DFT results

PBEsol+U+SOC predicts that Dy₄Pt₄BiSb₃ (space group P4̄3m) (remark: doubtful: it includes the strain energy of another functional's geometry) has an alloy formation enthalpy from the F4̄3m parent compounds DyPtSb and DyPtBi of 8.608 meV per atom.